Computed values

Ga at the bcc Mo Σ17 (530)[001] symmetric tilt grain boundary, most open Mo substitutional site, solute coverage 1/0.87 nm⁻² by r2SCAN (remark: this method missed its lab check) → segregation energy from a substitutional site in bulk Mo (negative if bound) -0.18 eV